Simulation summary

[optB88-vdW] InGa3Se2S2 in P3m1, +2% [11-20] uniaxial strain: electron effective mass = 0.12 electron masses
[GGA-PBEsol] ordered Si1.5Ge1.5N4 in R3: electron effective mass = 0.36 electron masses
[GFN1-xTB (tight binding)] platinum diselenide, 2D sheet, uniaxial strain of +1% in the sheet plane, transverse to the shortest primitive vector (remark: doubtful): electron effective mass = 0.44 electron masses
[r2SCAN meta-GGA] Ga3B2N5 in I-4m2, +1.5% [001]/[110] shear strain: electron effective mass = 0.34 electron masses
[BLYP] rhombohedral barium titanate: electron effective mass = 2.30 electron masses; vs observed: BaTiO3 (P4mm): electron mass 6.5 m_e
[GGA-PBEsol] YYbAl2O6 in P-3m1, +1.2% shear strain between [1-100] and [0001]: electron effective mass = 0.39 electron masses
[vdW-DF-cx] tungsten trioxide in Cmcm: electron effective mass = 0.34 electron masses; vs observed: WO3 (P21/c): electron mass 0.9 m_e (298 K, approximate value)
[r2SCAN meta-GGA] SbTaCl8 in P2: electron effective mass = 2.33 electron masses
[r2SCAN meta-GGA] ordered WS0.5Se1.5 in P3m1, -1% [1-100] uniaxial strain (remark: doubtful): electron effective mass = 0.46 electron masses
[GGA-PBEsol] InGaAsP in Cm, -1% biaxial strain in the (010) plane (remark: doubtful: the gap is so narrow that the bands may be inverted): electron effective mass = 0.04 electron masses
[GGA-PBEsol] CdInAlO4 in R3m, -0.75% biaxial strain in the (0001) plane: electron effective mass = 0.22 electron masses
[GGA-PBE] titanium dioxide(B) in C2/m: electron effective mass = 1.99 electron masses; vs observed: TiO2 (anatase, I41/amd): electron mass 1 m_e (smallest effective mass, slightly oxygen-deficient)
[rev-vdW-DF2] SiBr4 in P21/c, +0.75% uniaxial strain along [001]: electron effective mass = 0.61 electron masses
[GGA-PBEsol] ordered Ga0.5Al1.5O3 in Cm, (001)-plane biaxial strain: +0.75%: electron effective mass = 0.34 electron masses
[vdW-DF-cx] Pb2HfZrO6 in R3m, (11-20)-plane biaxial strain: +1.2%: electron effective mass = 0.37 electron masses
[PBE+rVV10L] Sr2PbTiO6 in P4mm: electron effective mass = 0.32 electron masses